Calculated properties

When a (1 0 3)-oriented surface of ZrSc<sub>2</sub>N<sub>3</sub> [Immm, No. 71] (top layer ZrSc2N3, then ZrSc2N3) is calculated with r2SCAN, the Δz of surface Sc (positive away from the slab center) is -0.09 Å, the Δz of surface N (positive away from the slab center) is -0.02 Å and the Δz of surface Zr (positive away from the slab center) is -0.10 Å.
When a (1 0 0)-oriented surface of bismuth(III) selenide [C2/m, No. 12] (top layer Se, then Bi and Se) is calculated with r2SCAN+rVV10, the Δz of surface Se (positive away from the slab center) is -0.16 Å.
When a (1 0 0)-oriented surface of Th<sub>2</sub>Ge [I4/mcm, No. 140] (top layer Th, then Ge) is calculated with r2SCAN, the Δz of surface Th (positive away from the slab center) is -0.25 Å.
We ran r2SCAN on a (0 0 1)-oriented surface of Cs<sub>2</sub>RbCoC<sub>6</sub>N<sub>6</sub> [P2<sub>1</sub>/c, No. 14] (top layer half a layer of Cs<sub>2</sub>N<sub>2</sub>, then C) and found that its Δz of surface N (positive away from the slab center) is 0.01 Å and its Δz of surface Cs (positive away from the slab center) is -0.33 Å.
When a (11-20)-oriented surface of MoY<sub>6</sub>O<sub>12</sub> [R-3, No. 148] (top layer Y, then O) is calculated with r2SCAN, the Δz of surface Y (positive away from the slab center) is -0.23 Å.
When a (1 1 1)-oriented surface of AlSr<sub>2</sub>SbO<sub>6</sub> [Fm-3m, No. 225] (top layer half a layer of Al, then SrO<sub>3</sub>) is calculated with r2SCAN, the Δz of surface Al (positive away from the slab center) is -0.62 Å.
We ran r2SCAN on a (0 0 1)-oriented surface of Ti<sub>2</sub>BaAs<sub>2</sub>O [P4/mmm, No. 123] (top layer half a layer of Ba, then As) and found that its Δz of surface Ba (positive away from the slab center) is -0.57 Å.
We ran r2SCAN on the (100) surface of Ni2MnGa [Fm-3m] (ending in half a plane of MnGa over 2 Ni) and found that its Δz of surface Mn (positive away from the slab center) is -0.03 Å and its Δz of surface Ga (positive away from the slab center) is -0.16 Å.
When a (1 0 0)-oriented surface of KPS [P-1, No. 2] (top layer K, then O) is calculated with r2SCAN, the Δz of surface K (positive away from the slab center) is -0.49 Å.
We ran r2SCAN+rVV10 on the (010) surface of KOH·4H2O [P21/c] (ending in H over H and O) and found that its Δz of surface H (positive away from the slab center) is 0.06 Å.
When a (0001)-oriented surface of NbZrC<sub>2</sub> [R-3m, No. 166] (top layer half a layer of Zr, then C) is calculated with r2SCAN, the Δz of surface Zr (positive away from the slab center) is -0.25 Å.
We ran r2SCAN on a (1 0 0)-oriented surface of potassium metavanadate [Pbcm, No. 57] (top layer O, then O, V and O) and found that its Δz of surface O (positive away from the slab center) is -0.46 Å.
We ran r2SCAN on a (1 0 0)-oriented surface of V<sub>2</sub>NbS [Cmcm, No. 63] (top layer V2NbS, then V2NbS) and found that its Δz of surface Nb (positive away from the slab center) is -0.25 Å, its Δz of surface S (positive away from the slab center) is 0.31 Å and its Δz of surface V (positive away from the slab center) is -0.16 Å.
We ran r2SCAN on a (0 0 1)-oriented surface of GeTe<sub>2</sub>O<sub>6</sub> [P2<sub>1</sub>/c, No. 14] (top layer half a layer of O, then half a layer of Ge, half a layer of O and O) and found that its Δz of surface O (positive away from the slab center) is -0.13 Å.
When a (1 0 0)-oriented surface of Al<sub>16</sub>Pd<sub>7</sub>Zr<sub>6</sub> [Fm-3m, No. 225] (top layer half a layer of Pd, then Zr) is calculated with r2SCAN, the Δz of surface Pd (positive away from the slab center) is -0.38 Å.
We ran r2SCAN on a (1 0 -1)-oriented surface of cryolite-type trisodium hexahydroaluminate (top layer H, then H) and found that its Δz of surface H (positive away from the slab center) is -0.21 Å.
We ran r2SCAN on a (1 1 0)-oriented surface of auricupride (AuCu<sub>3</sub>) (top layer half a layer of Cu, then CuAu) and found that its Δz of surface Cu (positive away from the slab center) is -0.26 Å.
We ran r2SCAN on the (110) surface of Ba2Cu3P4 [Ibam] (ending in P over Ba) and found that its Δz of surface P (positive away from the slab center) is -0.20 Å.
When a (1 1 1)-oriented surface of CsCl-type AuEr (top layer half a layer of Au, then Er) is calculated with r2SCAN, the Δz of surface Au (positive away from the slab center) is -0.39 Å.
We ran r2SCAN on the (10-11) surface of CaSc3Rh4 [R-3m] (ending in half a plane of Ca over Rh) and found that its Δz of surface Ca (positive away from the slab center) is 0.28 Å.
We ran r2SCAN on a (1 1 2)-oriented surface of V<sub>2</sub>NbB<sub>4</sub> [Immm, No. 71] (top layer B, then VB) and found that its Δz of surface B (positive away from the slab center) is -0.11 Å.
When the (010) surface of Cu2CdSiSe4 [Pmn21] (ending in 2 Se over 2 Cu) is calculated with r2SCAN, the Δz of surface Se (positive away from the slab center) is 0.06 Å.
When a (0 1 0)-oriented surface of delta-yttrium pyrosilicate [Pnma, No. 62] (top layer Y, then 2 O) is calculated with r2SCAN, the Δz of surface Y (positive away from the slab center) is -0.49 Å.
When a (1 1 1)-oriented surface of double perovskite MoMnBa<sub>2</sub>O<sub>6</sub> (top layer half a layer of Mn, then BaO<sub>3</sub>) is calculated with r2SCAN+U, the Δz of surface Mn (positive away from the slab center) is -0.42 Å.